First-principles data

low-density a-InGaZnO₄ model with ρ = 5.24 g·cm⁻³, O atom (neighbours Ga at 1.87 Å (which has 4 O), Zn at 1.89 Å (3 O), Zn at 2.06 Å (4 O), Zn at 2.12 Å (4 O); 3.26 Å from the defect) at an O vacancy (charge +2; the missing O was bonded to 2 Ga and 2 Zn; nearest metals Zn at 1.8 Å, Zn at 2.5 Å, Ga at 2.5 Å, Ga at 2.6 Å and Zn at 3.5 Å), 1 eV broadening, energy scale calibrated to ZnO's measured peak
functional: r2SCAN with a full core hole
remark: such values missed their lab check; a learned potential made the glass; includes a lasting rearrangement of the glass
onset of the O K-edge absorption (where the cross-section reaches 0.25 Mb): 532.18 eV
centroid of the O K-edge absorption (over 528 to 548 eV): 538.93 eV
peak energy of the O K-edge absorption (1st of 4 peaks): 534.6 eV
peak energy of the O K-edge absorption (2nd of 4 peaks): 537.6 eV
peak energy of the O K-edge absorption (3rd of 4 peaks): 540.0 eV
peak energy of the O K-edge absorption (4th of 4 peaks): 542.0 eV